DFT (r2SCAN) predicts that ZnPb₃Sr₅O₁₂ (P6̄2m) has a 6s orbital population per Pb atom (occupied states) of 1.0, a centre of gravity of the occupied Pb 6s states with respect to the top of the valence band of -6.33 eV, a 6p orbital population per Pb atom (occupied states) of 0.9, a centre of gravity of the occupied Pb 6p states with respect to the top of the valence band of -2.65 eV, a 3d orbital population per Zn atom (occupied states) of 9.9 and a centre of gravity of the occupied Zn 3d states with respect to the top of the valence band of -5.21 eV.

DFT (r2SCAN) gives Ir₂Ti₃Si₃ (Cmcm) a smallest silicon–silicon separation d_min of 2.31 Å, a minimum iridium–silicon bond distance d_min of 2.34 Å and a minimum titanium–silicon bond distance d_min of 2.58 Å.

DFT (r2SCAN) predicts that Fe₂ScSi₂ (Pbcm) has a density-of-states mass of conduction electrons of 6.2 m_e, a conduction band effective density of states N_c at room temperature of 3.8e+20 per cm³, an energy offset of the next same-spin conduction band of 0.00 eV, a hole eff. mass of 0.70 m_e, a m_h* (DOS) of 1.4 m_e and a valence-band effective DOS at room temperature of 4.2e+19 per cm³.

DFT (r2SCAN) gives YPt3As (I4mm) a 4d orbital population per Y atom (occupied states) of 2.0, an E_F-referenced center of mass of the occupied Y 4d partial DOS of -3.24 eV, a 5d orbital population per Pt atom (occupied states) of 8.9, an E_F-referenced center of mass of the occupied Pt 5d partial DOS of -3.82 eV, a 4s orbital population per As atom (occupied states) of 1.6 and an E_F-referenced center of mass of the occupied As 4s partial DOS of -12.92 eV.